Computed values

We ran transition-state theory on r²SCAN+rVV10 on H2 adsorbed on a full inhibitor layer of benzenethiol (bound by PhSH → C6H5S* + ½ H2; 2.8 per nm²) on clean TiN (100) facet (supercell area 1.78 nm², p_gas = 10 Pa) (remark: this method missed its lab check on layers' densities and losses) and found that its lg θeq for molecular adsorption at 250 °C, with no reactions considered is -9.0.

When the reaction Hf(NEtMe)4 → HfC12H32N4(H)* (in which the surface's O-H bond parts, with what it took from the surface in brackets; Hf(NEtMe)4 = tetrakis(ethylmethylamido)hafnium) at a full inhibitor layer of bis(dimethylamino)dimethylsilane (bound by SiMe2(NMe2)2 + H* → SiC4H12N* + C2H7N; 1.7 per nm²) on amorphous HfO2 surface with an OH density of 6.7 nm⁻² (supercell area 1.19 nm², p_gas = 10 Pa) is calculated with transition-state theory on ωB97M-V//r²SCAN+rVV10 (remark: not checked against measurements; a product has no bond to the surface, and might desorb; one patch of a glass that a learned potential made; the product can fall back, so it assumes a further step that takes 1 s; with estimated vibrations), the log10 of the net rate per site in s⁻¹ at 150 °C, ignoring competing reactions is -8.4, the log10 of the net rate per site in s⁻¹ at 250 °C, ignoring competing reactions is -10.3 and the log10 of the net rate per site in s⁻¹ at 350 °C, ignoring competing reactions is -11.6.